DFT results

Formula; Space group; Functional; Result
Pd7Ga3; C2/m; r²SCAN; "mean Bader charge (Pd) -0.29 e; mean Bader charge (Ga) 0.68 e"
PtH14C10O4; P-1; r2SCAN+rVV10; "mean Bader charge (Pt) 0.98 e; mean Bader charge (H) 0.05 e; mean Bader charge (C) 0.28 e; mean Bader charge (O) -1.13 e"
C12H10Cl2N6S2Zn; C2/c, monoclinic; r2SCAN+rVV10; "mean Bader charge (Zn) 1.18 e; mean Bader charge (C) 0.23 e; mean Bader charge (N) -1.30 e; mean Bader charge (H) 0.24 e; mean Bader charge (S) 1.48 e; mean Bader charge (Cl) -0.69 e"
Mo4 Ta1 Ti1; Cmmm, orthorhombic; r²SCAN; "mean Bader charge (Ti) 1.22 e; mean Bader charge (Ta) 0.37 e; mean Bader charge (Mo) -0.40 e"
Ba2 La1 Pd9; R-3m, rhombohedral; r²SCAN; "mean Bader charge (Ba) 1.16 e; mean Bader charge (La) 1.71 e; mean Bader charge (Pd) -0.45 e"
Ce2 Ru2 Y1; C2/c, monoclinic; r²SCAN; "mean Bader charge (Ce) 0.73 e; mean Bader charge (Y) 1.52 e; mean Bader charge (Ru) -1.49 e"
BaAs; P-62m; r2SCAN+rVV10; "mean Bader charge (Ba) 1.30 e; mean Bader charge (As) -1.30 e"
Au2 Se4 Si1 Sr1; I222, orthorhombic; r2SCAN+rVV10; "mean Bader charge (Sr) 1.58 e; mean Bader charge (Au) -0.04 e; mean Bader charge (Si) 2.13 e; mean Bader charge (Se) -0.91 e"
K2BiAlTe4; I-42m; r2SCAN+rVV10; "mean Bader charge (K) 0.80 e; mean Bader charge (Bi) 0.74 e; mean Bader charge (Al) 1.96 e; mean Bader charge (Te) -1.08 e"
Co2 Pd1 Pt1; Cmmm, orthorhombic; r²SCAN; "mean Bader charge (Co) 0.49 e; mean Bader charge (Pd) -0.33 e; mean Bader charge (Pt) -0.65 e"
Ba4 Lu6 O13; Iba2, orthorhombic; r²SCAN; "mean Bader charge (Ba) 1.53 e; mean Bader charge (Lu) 2.12 e; mean Bader charge (O) -1.45 e"
Ge3 In1 Ir4 Sr2; P-4m2, tetragonal; r²SCAN; "mean Bader charge (Sr) 1.41 e; mean Bader charge (Ir) -1.06 e; mean Bader charge (In) 0.62 e; mean Bader charge (Ge) 0.26 e"
iridarsenite (IrAs2); P21/c, monoclinic; r²SCAN; "mean Bader charge (Ir) -0.27 e; mean Bader charge (As) 0.13 e"
Ga2 Ni3 Y1; P-62m, hexagonal; r²SCAN; "mean Bader charge (Y) 1.75 e; mean Bader charge (Ni) -0.55 e; mean Bader charge (Ga) -0.04 e"
Mg3 Pd2 Sc1; Fd-3m, cubic; r²SCAN; "mean Bader charge (Sc) 1.52 e; mean Bader charge (Mg) 1.39 e; mean Bader charge (Pd) -2.85 e"
Br1 Cl4 K5; C2/m, monoclinic; r2SCAN+rVV10; "mean Bader charge (K) 0.85 e; mean Bader charge (Br) -0.83 e; mean Bader charge (Cl) -0.85 e"
SrPd3P; P4mm; r²SCAN; "mean Bader charge (Sr) 1.44 e; mean Bader charge (Pd) -0.39 e; mean Bader charge (P) -0.27 e"
Y5AuSe4; I4/m; r²SCAN; "mean Bader charge (Y) 1.75 e; mean Bader charge (Au) -2.43 e; mean Bader charge (Se) -1.58 e"
Os1 Pt1 Sc2; Fm-3m, cubic; r²SCAN; "mean Bader charge (Sc) 1.61 e; mean Bader charge (Os) -1.55 e; mean Bader charge (Pt) -1.67 e"
Ba2 Ca1 Pd9; R-3m, rhombohedral; r²SCAN; "mean Bader charge (Ba) 1.17 e; mean Bader charge (Ca) 1.48 e; mean Bader charge (Pd) -0.42 e"
Bi3 F5 O2; Pnma, orthorhombic; r²SCAN; "mean Bader charge (Bi) 2.15 e; mean Bader charge (O) -1.25 e; mean Bader charge (F) -0.79 e"
La6MgCu2; Immm; r²SCAN; "mean Bader charge (La) 0.64 e; mean Bader charge (Mg) -0.80 e; mean Bader charge (Cu) -1.51 e"
Ba3 Ge4 Si2; C2/m, monoclinic; r²SCAN; "mean Bader charge (Ba) 1.24 e; mean Bader charge (Ge) -0.73 e; mean Bader charge (Si) -0.41 e"
B2 Co3 Zr1; R-3m, rhombohedral; r²SCAN; "mean Bader charge (Zr) 1.68 e; mean Bader charge (Co) -0.26 e; mean Bader charge (B) -0.45 e"